DFT results

formula, system, theory, remark, (0/-1) charge transition level above the Ge VBM [eV]
V_O–N complex near the Ge(001)/Al2O3 interface, "0.4 Å into the amorphous Al2O3 from interface 1, the upper (001) face of Ge against Al2O3", r²SCAN, one site in one model; the same calculation in HSE06 missed its lab check, 0.05